1. Li2CaMgBr5Cl [P1, #1]: r2SCAN+D3(BJ) (remark: doubtful: it includes the strain energy of another functional's geometry) alloy formation enthalpy from the R3 parent compounds Li2CaMgCl6 and Li2CaMgBr6 0.971 meV atom⁻¹